First-principles data

Calculations on Ca2MgSe3 in Immm with DFT-r2SCAN yield an onset of strong absorption (10 per μm) of 3.891 eV, a reflectance at 589 nm of 18.34 %, a refractive index at 589 nm of 2.498, an extinction coefficient at 589 nm of 0.000, a refractive index at 193 nm of 2.427 and an extinction coefficient at 193 nm of 1.875.
Calculations on Li2PbSb2Sr in P-3m1 with TASK yield an onset of strong absorption (10 per μm) of 1.625 eV, a reflectance at 589 nm of 49.43 %, a refractive index at 589 nm of 5.094, an extinction coefficient at 589 nm of 1.777, a refractive index at 193 nm of 1.298 and an extinction coefficient at 193 nm of 1.502.
With DFT-HSE06, we obtain for Rb2KIrO6 in Fm-3m an onset of strong absorption (10 per μm) of 2.307 eV, a reflectance at 589 nm of 27.23 %, a refractive index at 589 nm of 3.181, an extinction coefficient at 589 nm of 0.077, a refractive index at 193 nm of 1.609 and an extinction coefficient at 193 nm of 0.000.
Calculations on Cs2K2SSe in P4mm with DFT-HSE06 yield an onset of strong absorption (10 per μm) of 3.831 eV, a reflectance at 589 nm of 10.92 %, a refractive index at 589 nm of 1.987, an extinction coefficient at 589 nm of 0.000, a refractive index at 193 nm of 1.700 and an extinction coefficient at 193 nm of 1.083.
With evGW0@r²SCAN, we obtain for Rb2NaInCl6 in Fm-3m an onset of strong absorption (10 per μm) of 7.462 eV, a reflectance at 589 nm of 5.169 %, a refractive index at 589 nm of 1.589, an extinction coefficient at 589 nm of 0.000, a refractive index at 193 nm of 1.766 and an extinction coefficient at 193 nm of 0.000.
Calculations on S3Sn2Sr in I4/mmm with DFT-PBEsol (remark: doubtful: the k-mesh, or the interpolation on it, may be too coarse) yield an onset of strong absorption (10 per μm) of 1.101 eV.
Calculations on F4HgSr in P4/mmm (same cell size and shape as CaHgF4) with AK13 yield an onset of strong absorption (10 per μm) of 5.257 eV, a reflectance at 589 nm of 4.953 %, a refractive index at 589 nm of 1.573, an extinction coefficient at 589 nm of 0.000, a refractive index at 193 nm of 1.710 and an extinction coefficient at 193 nm of 0.347.
Calculations on GeBiO2I in I4mm with mBJ yield an onset of strong absorption (10 per μm) of 3.496 eV, a reflectance at 589 nm of 20.20 %, a refractive index at 589 nm of 2.633, an extinction coefficient at 589 nm of 0.000, a refractive index at 193 nm of 1.699 and an extinction coefficient at 193 nm of 1.753.